Calculated properties

formula	system	functional	remark	reaction energy for chemisorption from the gas, with reaction at the surface (negative = exothermic) [eV]
atomic H adsorbed on Si(111), with one CH3 on each top Si atom	coverage 0.87 per nm², reacted: CH4 (with CH3 from the surface, unbound)	RPBE-D3//r2SCAN+rVV10	not checked against measurements; other products may be lower	-1.71
GeF<sub>4</sub> adsorbed on α-cristobalite SiO<sub>2</sub>(101) with 4.9 × 10¹⁴ single silanols per cm²	coverage 0.61 per nm², reacted: split into GeOHF3 (with OH from the surface, unbound) and F (on Si), 1 Ge-F bond opened	ωB97M-V//r2SCAN+rVV10	the same calculation in r2SCAN+rVV10 missed its lab check; other products may be lower	-0.88
HCl adsorbate on a bare m-HfO<sub>2</sub>(-111) slab	coverage 0.76 per nm², reacted: split into Cl (on Hf) and H (on O), 1 Cl-H bond opened	RPBE-D3//r2SCAN+rVV10	not checked against measurements	-1.76